LiGa (P4/mmm); r²SCAN; phonon-limited resistivity at 300 K along the most conductive direction (r2SCAN): 8.70 uOhm cm; ratio of the largest to the smallest principal resistivity calculated with r2SCAN: 1.39; r2SCAN electron-phonon resistivity at 77 K in the Ziman approximation: 1.65 uOhm cm; phonon-limited (1/ρ)(dρ/dT) at T = 300 K from r2SCAN: 0.36 % per K; Drude relaxation time at 300 K (r2SCAN): 6.6 fs; plasma energy ħω_p (r2SCAN): 8.80 eV
PdHg4 (Im-3m); r²SCAN; phonon-limited resistivity at 300 K along the most conductive direction (r2SCAN): 25.85 uOhm cm; ratio of the largest to the smallest principal resistivity calculated with r2SCAN: 1; electron-phonon resistivity at 77 K in the Ziman approximation: 6.23 uOhm cm; phonon-limited (1/ρ)(dρ/dT) at T = 300 K from r2SCAN: 0.337 % per K; Drude relaxation time at 300 K (r2SCAN): 11.0 fs; plasma energy ħω_p (r2SCAN): 4.14 eV
PdRhO2 (R-3m); r²SCAN; phonon-limited resistivity at 300 K along the most conductive direction (r2SCAN): 9.02 uOhm cm; ratio of the largest to the smallest principal resistivity calculated with r2SCAN: 259.58; r2SCAN electron-phonon resistivity at 77 K in the Ziman approximation: 2.56 uOhm cm; phonon-limited (1/ρ)(dρ/dT) at T = 300 K from r2SCAN: 0.36 % per K; Drude relaxation time at 300 K (r2SCAN): 31.6 fs; plasma energy ħω_p (r2SCAN): 3.38 eV
Heusler LiNi2Ge (Fm-3m); r²SCAN; phonon-limited resistivity at 300 K along the most conductive direction (r2SCAN): 9.66 uOhm cm; ratio of the largest to the smallest principal resistivity calculated with r2SCAN: 1; r2SCAN electron-phonon resistivity at 77 K in the Ziman approximation: 1.63 uOhm cm; temperature coefficient of the phonon-limited resistivity at 300 K: 0.36 % per K; Drude relaxation time at 300 K (r2SCAN): 11.9 fs; plasma energy ħω_p (r2SCAN): 6.51 eV
B2NbTi (Amm2); r²SCAN; phonon-limited resistivity at 300 K along the most conductive direction (r2SCAN): 7.37 uOhm cm; ratio of the largest to the smallest principal resistivity calculated with r2SCAN: 3.3; r2SCAN electron-phonon resistivity at 77 K in the Ziman approximation: 0.68 uOhm cm; temperature coefficient of the phonon-limited resistivity at 300 K: 0.48 % per K; Drude relaxation time at 300 K (r2SCAN): 15.9 fs; plasma energy ħω_p (r2SCAN): 4.77 eV
L12 Al3Ho; r²SCAN; phonon-limited resistivity at 300 K along the most conductive direction (r2SCAN): 7.64 uOhm cm; ratio of the largest to the smallest principal resistivity calculated with r2SCAN: 1; r2SCAN electron-phonon resistivity at 77 K in the Ziman approximation: 0.84 uOhm cm; temperature coefficient of the phonon-limited resistivity at 300 K: 0.385 % per K; Drude relaxation time at 300 K (r2SCAN): 17.4 fs; plasma energy ħω_p (r2SCAN): 6.07 eV
AlLiMgPt (F-43m); r²SCAN; phonon-limited resistivity at 300 K along the most conductive direction (r2SCAN): 6.03 uOhm cm; ratio of the largest to the smallest principal resistivity calculated with r2SCAN: 1; r2SCAN electron-phonon resistivity at 77 K in the Ziman approximation: 0.87 uOhm cm; phonon-limited (1/ρ)(dρ/dT) at T = 300 K from r2SCAN: 0.38 % per K; Drude relaxation time at 300 K (r2SCAN): 14.0 fs; plasma energy ħω_p (r2SCAN): 7.62 eV
SiTh (Fm-3m); r²SCAN; phonon-limited resistivity at 300 K along the most conductive direction (r2SCAN): 31.18 uOhm cm; ratio of the largest to the smallest principal resistivity calculated with r2SCAN: 1; r2SCAN electron-phonon resistivity at 77 K in the Ziman approximation: 3.86 uOhm cm; phonon-limited (1/ρ)(dρ/dT) at T = 300 K from r2SCAN: 0.382 % per K; Drude relaxation time at 300 K (r2SCAN): 53.8 fs; plasma energy ħω_p (r2SCAN): 1.71 eV
SnTh (Fm-3m); r²SCAN; phonon-limited resistivity at 300 K along the most conductive direction (r2SCAN): 35.67 uOhm cm; ratio of the largest to the smallest principal resistivity calculated with r2SCAN: 1; r2SCAN electron-phonon resistivity at 77 K in the Ziman approximation: 6.75 uOhm cm; phonon-limited (1/ρ)(dρ/dT) at T = 300 K from r2SCAN: 0.349 % per K; Drude relaxation time at 300 K (r2SCAN): 45.9 fs; plasma energy ħω_p (r2SCAN): 1.73 eV
GaPtTh (P-62m); r²SCAN; phonon-limited resistivity at 300 K along the most conductive direction (r2SCAN): 31.90 uOhm cm
Ga2LaMg2 (I4/mmm); r²SCAN; phonon-limited resistivity at 300 K along the most conductive direction (r2SCAN): 20.13 uOhm cm; ratio of the largest to the smallest principal resistivity calculated with r2SCAN: 1.59; r2SCAN electron-phonon resistivity at 77 K in the Ziman approximation: 4.03 uOhm cm; phonon-limited (1/ρ)(dρ/dT) at T = 300 K from r2SCAN: 0.357 % per K; Drude relaxation time at 300 K (r2SCAN): 15.3 fs; plasma energy ħω_p (r2SCAN): 3.73 eV
Rh2Si2Th (I4/mmm); r²SCAN; phonon-limited resistivity at 300 K along the most conductive direction (r2SCAN): 14.20 uOhm cm; ratio of the largest to the smallest principal resistivity calculated with r2SCAN: 2.04; r2SCAN electron-phonon resistivity at 77 K in the Ziman approximation: 2.85 uOhm cm; phonon-limited (1/ρ)(dρ/dT) at T = 300 K from r2SCAN: 0.385 % per K; Drude relaxation time at 300 K (r2SCAN): 13.2 fs; plasma energy ħω_p (r2SCAN): 4.15 eV
Rh2As (Fm-3m); r²SCAN; phonon-limited resistivity at 300 K along the most conductive direction (r2SCAN): 4.54 uOhm cm; ratio of the largest to the smallest principal resistivity calculated with r2SCAN: 1; electron-phonon resistivity at 77 K in the Ziman approximation: 0.69 uOhm cm; phonon-limited (1/ρ)(dρ/dT) at T = 300 K from r2SCAN: 0.36 % per K; Drude relaxation time at 300 K (r2SCAN): 27.1 fs; plasma energy ħω_p (r2SCAN): 6.31 eV
H2InY2 (I4/mmm); r²SCAN; phonon-limited resistivity at 300 K along the most conductive direction (r2SCAN): 20.34 uOhm cm; ratio of the largest to the smallest principal resistivity calculated with r2SCAN: 1.68; r2SCAN electron-phonon resistivity at 77 K in the Ziman approximation: 4.48 uOhm cm; phonon-limited (1/ρ)(dρ/dT) at T = 300 K from r2SCAN: 0.371 % per K; electron mean free time in the Drude model at 300 K: 14.1 fs; plasma energy ħω_p (r2SCAN): 3.84 eV
Ag3Li2 (R-3m); r²SCAN; phonon-limited resistivity at 300 K along the most conductive direction (r2SCAN): 4.19 uOhm cm; ratio of the largest to the smallest principal resistivity calculated with r2SCAN: 2.53; r2SCAN electron-phonon resistivity at 77 K in the Ziman approximation: 0.87 uOhm cm; phonon-limited (1/ρ)(dρ/dT) at T = 300 K from r2SCAN: 0.368 % per K; Drude relaxation time at 300 K (r2SCAN): 15.4 fs; plasma energy ħω_p (r2SCAN): 7.78 eV
rocksalt HNi; r²SCAN; phonon-limited resistivity at 300 K along the most conductive direction (r2SCAN): 5.06 uOhm cm; ratio of the largest to the smallest principal resistivity calculated with r2SCAN: 1; r2SCAN electron-phonon resistivity at 77 K in the Ziman approximation: 0.35 uOhm cm; phonon-limited (1/ρ)(dρ/dT) at T = 300 K from r2SCAN: 0.57 % per K; electron mean free time in the Drude model at 300 K: 28.4 fs; plasma energy ħω_p (r2SCAN): 5.84 eV